Calculated properties

When a free-standing 0.67 nm thick (111) film of Ir [Fm-3m] (3 atomic layers, with 7.8 O atoms/nm² adsorbed in an ordered layer on the top face) is calculated with DFT (r2SCAN) (remark: magnetic here, unlike the bulk, perhaps spuriously; functionals differ widely on its moments), the largest atomic moment, m_max is 0.24 Bohr magnetons, the minimum atomic magnetic moment m_min (negative when opposite to the largest moment) is 0.02 Bohr magnetons and the sum of local magnetic moments per 7-atom cell is 0.72 Bohr magnetons. We ran BEEF-vdW on rescaled rev-vdW-DF2 geometries on inward diffusion of H at the ferromagnetic Ni(111) surface (2.1 H atoms/nm², from its most stable site up to 2.15 Å deep to that 2.15 to 4.3 Å deep) and found that its overall activation barrier E_a (not ZPE-corrected) is 0.46 eV. When Zn on Al's site in wurtzite AlN [P63mc] (net spin 2 μB at charge +1 and 1 μB at charge 0) is calculated with DD-r2SCAN + one-dimensional multiphonon theory with HSE06 coupling (remark: such values missed their lab check badly, and real capture can be far faster), the hole capture cross-section σ_p at 300 K via direct multiphonon emission, defect charge q = 0 before capture is 6.7e-16 cm². When the gas-phase reaction Pt(C5Me5)Me3 → PtMe3 + C5Me5 is calculated with a collision-limit estimate on ωB97M(2)//PBE0-D3(BJ) (remark: not checked against measurements; far from the other functionals), the upper bound on log10(k∞/s⁻¹) at 200 °C is -17.8, the upper bound on log10(k∞/s⁻¹) at 300 °C is -11.0 and the upper bound on log10(k∞/s⁻¹) at 400 °C is -6.2. We ran RPBE//rev-vdW-DF2 on CH3C(O)CHC(CH2)O adsorbed on Rh(111) precovered with 23.5 B per nm² (1.57 nm² cell) (remark: the same calculation in rev-vdW-DF2 missed its lab check on clean surfaces; the surface itself rearranges; the layer has a lower arrangement that the search missed; the search may have missed a lower arrangement of the layer) and found that its energy of formation from CH4(g), H2O(g) and H2(g) is 4.64 eV. We ran scalar-relativistic r2SCAN on an isolated system of one neutral sodium atom and one neutral calcium atom (lowest-energy state found, separate α and β spatial orbitals) and found that its ⟨S²⟩ at 0.9 Å is 0.79, its ⟨S²⟩ at 1 Å is 0.80, its ⟨S²⟩ at 1.1 Å is 0.80, its ⟨S²⟩ at 1.2 Å is 0.80, its ⟨S²⟩ at 1.3 Å is 0.81 and its ⟨S²⟩ at 1.4 Å is 0.89. We ran RPBE on r2SCAN+rVV10 geometries on one Li atom on a free-standing 1H-MoS2 monolayer with a top-bottom S vacancy pair at the closest possible separation (remark: the same calculation in r2SCAN+rVV10 missed its lab check) and found that its E_b at the lowest-energy site, relative to the free atom (positive = bound) is 2.21 eV and its ΔE_min (ref. adatom on pristine sheet) is -0.80 eV. When a B interstitial defect (B_i) in rutile MgF2 [#136] (best-case growth conditions for incorporation, μ_B = 0 eV with the elemental standard state as zero) is calculated with r2SCAN with HSE06 band edges (remark: a lower state may be missing; an unsure finite-size correction; not checked against measurements), the defect formation energy at the valence band maximum (q = +3) is -11.01 eV, the defect formation energy at the valence band maximum (q = +2) is -5.56 eV, the defect formation energy at the valence band maximum (q = -3) is 34.60 eV and the formation energy with the Fermi level at midgap is 3.19 eV. We ran r2SCAN-D4//ωB97X-D3(BJ) on the gas-phase ion-pair formation e⁻ + Ni(OH)(Me-amd) → Ni(Me-amd)⁺ + OH⁻ + e⁻ (Me-amd: N,N'-dimethylacetamidinato) (remark: not checked against measurements) and found that its thermodynamic threshold energy at 0 K is 8.57 eV. When a Sn substitutional on Si (Sn_Si) in β-Si3N4 (charge -1, spin 1/2, about Cs symmetry, nucleus: N with 2 Si at 1.68 Å and 1 Sn at 2.03 Å, 2.03 Å from the atom with the most spin) is calculated with hybrid DFT (HSE06) (remark: this charge is never the stable one), the PAW-sphere p spin population of the atom is 0.108 electrons. When gaseous LaOBr (name: bromooxolanthanum) is calculated with ωB97X-D3(BJ), the La–O distance is 1.909 Å, the La–Br distance is 2.783 Å and the Br-La-O bond angle is 115 °. When (Mg, Hf)-codoped w-GaN with Mg on 8.33% and Hf on 8.33% of cation sites ((0001) film, equibiaxial strain +2%, one SQS realization, cell contents Ga40Mg4Hf4N48) is calculated with r2SCAN+rVV10 (remark: not checked against measurements), the ε_⊥(0) relative to c at fixed strain is 10.47 and the low-frequency dielectric constant for E ∥ c, clamped cell is 12.52. When an O atom (bonded to 2 In and 1 Ga; 3.62 Å from the defect) at interstitial H (charge +1; as a hydroxyl; nearest metals Ga at 2.6 Å, Zn at 2.7 Å, In at 2.7 Å, In at 3.0 Å and In at 3.0 Å) in amorphous InGaZnO4 cooled from the melt at 270 K/ps is calculated with HSE06 on r2SCAN geometries (remark: such values missed their lab check; a learned potential made the glass; includes a lasting rearrangement of the glass), the oxygen-17 quadrupolar coupling C_Q is 5.96 MHz. We ran optB88-vdW//rev-vdW-DF2 on the dissociation step *MoO(OH)Cl2 → *MoOCl2 + *OH on the (111) facet of Mo (remark: this method puts whole depositions too far uphill) and found that its ΔE_r (each adsorbed species calculated separately) is -0.13 eV. We ran r2SCAN on r2SCAN+rVV10 geometries on an N atom (bonded to 2 C and Zr, and to Ru of the surface; one of 3 alike) of intact adsorbed Zr(NMe2)4 on clean Ru(0001) (adsorbed at a surface density of 0.99 × 10¹⁴ per cm²) and found that its ground-state QTAIM charge of N is -1.22 e, its atoms-in-molecules (AIM) charge on N with the core vacancy present and its charge counted is -1.20 e, its core-hole-induced increase in the adsorbate's Bader electron count (overestimates CT) is 0.66 and its highest minus lowest initial-state N 1s core-level shift (CLS) among like atoms is 0.08 eV. We ran r2SCAN+rVV10 on TMSCl on clean Cu2O(111) (coverage 0.81 per nm², reacted: split into SiC3H9 (on Cu and O) and Cl (on Cu), 1 Si-Cl bond opened) (remark: not checked against measurements; other products may be lower) and found that its reactive adsorption energy relative to the gas-phase molecule (negative = exothermic) is -2.09 eV.